Calculated properties

We ran B2GP-PLYP-D3(BJ)//ωB97X-D3(BJ) on the gas-phase dissociative electron attachment e⁻ + AlH(NMe2) → AlH⁻ + NMe2 (remark: not checked against measurements) and found that its thermochemical threshold Eth(0 K) is 2.44 eV. When h-BN-like AlN with 8.33% Sc substitution on the cation sublattice, layers constrained to be planar (no applied stress, one SQS realization with cell contents Al₄₄Sc₄N₄₈) is calculated with r2SCAN meta-GGA, the unit-cell dimension a is 3.329 Å and the unit-cell edge c is 4.174 Å. When a surface Ga atom (bonded to 4 O, and to N of the adsorbate; 1.8 Å below the adsorbate-free surface's top heavy atom) beside the adsorbed product of the step OH* + aniline → NHPh* + H2O on hydroxylated (010) surface of β-Ga₂O₃ with OH densities of 5.8 nm⁻² (terminal) and 5.8 nm⁻² (bridging) (adsorbed at an areal density of 0.73/nm²) is calculated with HSE06 ΔSCF on r²SCAN+rVV10 geometries (remark: its lab check passed, but had no case like this; the product may have lower forms), the Ga 2p3/2 core-level shift with respect to the substrate line is -0.29 eV. We ran LC-ωPBE-D3(BJ)/SMD//B3LYP-D4 with no outer waters and a literature proton hydration energy on the aqueous-phase reaction Ge(H₃SiO₄)(OH)₃ + H₂O → Ge(H₃SiO₄)(OH)₄⁻ + H⁺ (ligand, in any protonation state: silicate) (remark: the same calculation in ωB97M-V/SMD missed its lab check; the method's mean absolute error on like measurements is 4.1 log units) and found that its ionisation constant pKa at 25 °C is 10.6. We ran B2GP-PLYP-D3(BJ)//ωB97X-D3(BJ) on gaseous RuCpH (name: (cyclopentadienyl)hydridoruthenium) (remark: not checked against measurements) and found that its vertical ionization potential is 7.44 eV and its adiabatic ionisation potential (AIP) is 7.15 eV. We ran ωB97M-V//ωB97X-D3(BJ) on H atom loss from gas-phase SnH₂(SiH₃)⁻ to give SnH(SiH₃)⁻ (remark: not checked against measurements) and found that its dissociation energy D_0 is 2.73 eV. We ran CCSD(T)//ωB97X-D3(BJ) on the gas-phase reaction e + LuOCl → LuO + Cl⁺ + 2e (remark: not checked against measurements) and found that its thermochemical threshold Eth(0 K) is 17.30 eV. When the reaction Si-O + HF → Si-F + H-O of one molecule with one Si-O bond in amorphous SiO₂ network (for cleavage of one 1.62 Å bond selected for a low transition-state energy, where the attacked Si has 4 O neighbors and the departing O has 2 Si neighbors, with an Si–O–Si angle of 128°) is calculated with rev-vdW-DF2 on r²SCAN+rVV10 geometries (remark: the same calculation in r2SCAN+rVV10 missed its lab check on reaction energies; a learned potential made the glass), the ΔrE relative to the infinitely separated molecule and glass, negative if exoergic is -0.28 eV. When the vapor-phase conversion of SiH₂I₂ and CH₃ into SiHI₂ and CH₄ by an abstraction mechanism is calculated with PW6B95-D3(BJ)//ωB97X-D3(BJ) (remark: the same calculation in ωB97M-V missed its lab check on activation energies), the doublet TS enthalpy relative to isolated reactants (T = 298 K) is 6.9 kJ mol⁻¹. We ran B2GP-PLYP-D3(BJ)//ωB97X-D3(BJ) on the gas-phase dissociative electron attachment e⁻ + ZrF2(NMe2)2 → ZrF2(NMe2) + NMe2⁻ (remark: not checked against measurements) and found that its thermochemical threshold Eth(0 K) is 3.38 eV. We ran r²SCAN+rVV10 on a slab model of the antipolar orthorhombic Pbca ZrO₂ (100) surface (free-standing, 6 cation layers) (10.1 × 5.3 × 5.1 Å cell setting, surface peroxide formed by adding 1 O per face per 27 Å² cell) (remark: not checked against measurements; the k-mesh can miss a band edge) and found that its two-surface average ionization energy (IE) is 7.16 eV, its Eea averaged over the two sides is 3.44 eV and its calculated band-gap energy (counting any surface states) is 3.72 eV. We ran B2GP-PLYP-D3(BJ)//ωB97X-D3(BJ) on the gas-phase dissociative electron attachment e⁻ + Hf(OtBu)3 → Hf(OtBu)2⁻ + OtBu (remark: not checked against measurements) and found that its thermochemical threshold Eth(0 K) is 4.93 eV. When the surface reaction AlH(CH₃)₂Br* → Al(CH₃)₂Br* + H* on the Al-terminated γ-TiAl(110) surface is calculated with optB88-vdW//rev-vdW-DF2 (remark: this method puts whole depositions too far uphill; a bond is so stretched that an adsorbate may be little more than its pieces), the reaction energy E_rxn, non-interacting separate adsorbates is -0.50 eV. When an O atom (bonded to 1 In and 2 Zn; 3.76 Å from the defect) at interstitial H (charge -1; as H on metal; nearest metals In at 1.8 Å, In at 1.9 Å, Zn at 2.6 Å, Ga at 2.8 Å and In at 3.4 Å) in a-InGaZnO₄ at a low density of 5.24 g/cm³ is calculated with r2SCAN meta-GGA (remark: such values missed their lab check; a learned potential made the glass; usually not the lowest form at this charge; includes a lasting rearrangement of the glass), the NQCC C_Q for ¹⁷O is 2.25 MHz and the quadrupolar asymmetry is 0.40. When anatase TiO2 with 3 Si for Ti in 8 formula units (one quasi-random cell, stress-free) is calculated with DFT-LDA (remark: the same calculation in r2SCAN+rVV10 missed its lab check; these methods wrongly put other TiO2 phases below rutile), the E − E_rutile is 22.9 meV per formula unit. We ran r²SCAN with semicore states on an O atom (bonded to 3 In and 1 Zn at 2.05 to 2.35 Å) in In-Zn-O in the amorphous phase (In:Zn at. ratio 5:1) (undefected host, quenched structure no. 1) (remark: such values missed their lab check; a learned potential made the glass; the sign means little, as η is near 1) and found that its NQCC C_Q for ¹⁷O is 3.51 MHz. We ran LC-ωPBE-D3(BJ)/SMD//B3LYP-D4 with no outer waters on the aqueous conversion of [VO(C2HO4)(OH)(H2O)2]⁺ (distorted octahedral, singlet, ligand bound by 2 carboxyl O, protonated at carboxyl O) to [VO2(C2H2O4)(H2O)3]⁺ (octahedral, singlet, ligand bound by 1 carboxyl O, protonated at carboxyl O ×2) (balanced by liquid water; ligand, in any protonation state: oxalate) (remark: not checked against measurements) and found that its standard Gibbs free energy change at 25 °C is 4.8 kJ mol⁻¹. When the band of the antisymmetric N-H stretch of NH2 bonded to Si (3 modes per cell) at the reacting site before the step N-H* + SiMe3(NMe2) → N-SiMe3* + HNMe2 on (2×1)-reconstructed Si(100) surface with each dimer capped by one NH₂ and one H and all NH₂ on the same side of the row (in-plane cell area of 1.2 nm²) is calculated with r²SCAN+rVV10, the average length of the bonds undergoing the stretching vibration is 1.013 Å and the longitudinal Cartesian force constant between the bonded atoms is 41.3 eV/Å². When a surface Ti atom (bonded to 5 N, and to I of the adsorbate; 0.1 Å below the adsorbate-free surface's top heavy atom) beside intact adsorbed EtI on clean (100)-oriented TiN surface (adsorbed at an areal density of 0.86/nm²) is calculated with r²SCAN ΔSCF on r²SCAN+rVV10 geometries (remark: its lab check passed, but had no case like this; its calibration, in a metal, may not carry over), the BE(Ti 2p3/2) relative to the Fermi edge with single-line experimental calibration is 454.81 eV. We ran RPBE-D3//r²SCAN+rVV10 on TaF₅(ads) on a-Al₂O₃, OH site density 7.2 /nm² (molecular adsorption, coverage 0.90 nm⁻²) (remark: not checked against measurements; one small patch, and a learned potential made the glass; counts from the monomer, though the vapour can be largely dimers; the surface is metastable, as it has a lower form; a bond of the surface opens) and found that its adsorption energy E_ads (negative = exothermic) is -1.60 eV. We ran LAK + Boltzmann transport with a constant mean free path on tetragonal Ga₃Nb₅ in I4/mcm, No. 140 (at the r2SCAN equilibrium geometry) (remark: not checked against measurements) and found that its transverse orbital magnetoresistance ratio averaged over three axes for field times mean free path of 100 T nm is 3.5 %, its transverse orbital magnetoresistance ratio averaged over three axes for field times mean free path of 1000 T nm is 68 %, its orbital Δρ/ρ (B ∥ I, three-axis average, Bℓ = 100 T nm) is 2.0 % and its orbital Δρ/ρ (B ∥ I, three-axis average, Bℓ = 1000 T nm) is 24 %. We ran DD-PBE0 on HSE06 geometries on the Cr(Hf) defect in monoclinic HfO₂ (charge +2, spin 1, about C1 symmetry, nucleus: O with 3 Hf at 2.17 to 2.41 Å and 1 Cr at 2.18 Å, 2.18 Å from the atom with the most spin) (remark: a lower, rearranged state exists) and found that its a_iso(¹⁷O) is -3.61 MHz, its ¹⁷O axial hyperfine parameter b with A∥ = a + 2b is -4.72 MHz, its ¹⁷O nuclear quadrupole coupling e²Qq/h is -2.40 MHz and its ∫(ρ↑ − ρ↓) dV over the atom's Voronoi cell is 0.047 electrons. We ran r²SCAN+rVV10 on one CH4 molecule in amorphous Si₄O₅N₂ network (at the saddle point of the bottleneck found in one amorphous cell, encircled by 6 Si, 1 N and 5 O atoms, centered 2.07 Å from the closest unperturbed network atom, H and O making the closest contact at 1.82 Å) (remark: a learned potential made the glass) and found that its 13th highest guest harmonic frequency in the frozen-host approximation is 480 cm^-1 and its 14th highest guest harmonic frequency in the frozen-host approximation is 310 cm^-1. When a Zn atom (bonded to 4 O at 2.01 to 2.08 Å) in In-Ga-Zn oxide (amorphous, 5:1:6 metal atomic ratio) (undefected host, quenched structure no. 2) is calculated with LAK on r²SCAN geometries (remark: such values missed their lab check; a learned potential made the glass), the ⁶⁷Zn quadrupolar coupling constant C_Q is 22.2 MHz. We ran CCSD(T)//ωB97X-D3(BJ) on the gas-phase dissociative ionization e⁻ + Ru(NMe2) → Ru + NMe2⁺ + 2 e⁻ (remark: not checked against measurements; an atom's spin-orbit lowering may be too small; a ground state's spin is unsure; the ion is taken intact, though it has a lower isomer) and found that its thermochemical threshold Eth(0 K) is 11.24 eV. When Sn on Nb's site in Nb in Im-3m is calculated with DFT (PBEsol) (remark: this method makes the host too soft in shear; this method missed its lab check), the hydrostatic strain-induced shift in formation energy at ΔV/V = -1.5% is 48 meV, the hydrostatic strain-induced shift in formation energy at ΔV/V = +1.5% is -48 meV, the E_f(ε) − E_f(0) for biaxial strain ε = -2% in the (110) plane is 54 meV, the E_f(ε) − E_f(0) for biaxial strain ε = +2% in the (110) plane is 4 meV, the change in defect formation energy at -1% strain under uniaxial stress along [100] is 9 meV and the change in defect formation energy at +1% strain under uniaxial stress along [100] is -11 meV. When EtOH adsorbed on Mo(110), with half a layer of O in threefold hollows (2×1) (coverage 0.89 per nm², intact) is calculated with r²SCAN+rVV10, the shortest O_ads–Mo_surf bond distance is 2.37 Å, the largest-magnitude change in C-O bond length on adsorption (signed) is 0.043 Å and the largest-magnitude change in O-H bond length on adsorption (signed) is 0.014 Å. We ran rev-vdW-DF2 on the activated complex for fluorine diffusion into the (111) face of Al₃Sc terminated by aluminum and scandium (1.1 F/nm², most stable subsurface site at depth ≤ 2.15 Å ↔ most stable site at depth 2.15–4.3 Å) and found that its max. host atom displacement is 0.42 Å and its lattice distortion energy of the host is 0.79 eV. When the gas-phase protolysis MoO2Br2 + HN(CH3)2 → MoO2(N(CH3)2)Br + HBr is calculated with transition-state theory with Eckart tunneling on r²SCAN-D4//ωB97X-D3(BJ) (remark: the same calculation in ωB97M-V missed its lab check on rates), the log₁₀[k∞(100 °C)/(cm³ molec⁻¹ s⁻¹)] is -17.8, the log₁₀[k∞(200 °C)/(cm³ molec⁻¹ s⁻¹)] is -17.1, the log₁₀[k∞(300 °C)/(cm³ molec⁻¹ s⁻¹)] is -16.6 and the log₁₀[k∞(400 °C)/(cm³ molec⁻¹ s⁻¹)] is -16.2. When the reaction Si-H + H2S → Si-SH + H2 of one molecule with one Si-H bond in Si₄₄N₆₂H₂₆ supercell representing amorphous SiN:H with 20 at% H (one representative 1.48 Å bond, attacked Si coordinated by 1 H and 3 N, leaving H by 1 Si) is calculated with transition-state theory on r²SCAN+rVV10 (remark: not checked against measurements; the glass is a bond-switching model; no tunnelling or back reaction), the log10(A/s⁻¹) at 900 °C (ZPE term included in A) is 13.3. We ran rev-vdW-DF2//r²SCAN+rVV10 on the reaction ZrCp(NMe2)3 → ZrC11H23N3* (in which the surface's N-Si bond parts; ZrCp(NMe2)3 = (cyclopentadienyl)tris(dimethylamido)zirconium) on a-Si₃N₄ with 4.3 NH₂/nm² and 4.3 NH/nm² (A = 1.16 nm² per cell) (remark: r2SCAN+rVV10 missed its lab check on barriers; its edge-sharing tetrahedra may be unusually reactive; one patch of a glass that a learned potential made; the slab has a lower form) and found that its ETS − EIS, with the adsorbed state as initial state (IS) is 1.64 eV and its ETS relative to the separated reactants is 0.66 eV. When the RhCl(CO)₂ + BH₃ → RhH(CO)₂ + BH₂Cl TS (ligand exchange, gas phase) (singlet PES, step 2/2) is calculated with ωB97X-D3(BJ), the magnitude of the imaginary wavenumber is 169 cm^-1, the Rh···B separation in the additional bonding contact between the reactants is 2.15 Å, the Mayer bond order (MBO) of the additional Rh–B bond linking the reactants is 0.33, the Rh···H separation in the additional bonding contact between the reactants is 1.97 Å, the Mayer bond order (MBO) of the additional Rh–H bond linking the reactants is 0.17 and the sum of Hirshfeld atomic charges Σq over the fragment from reactant 1 is 0.16 e.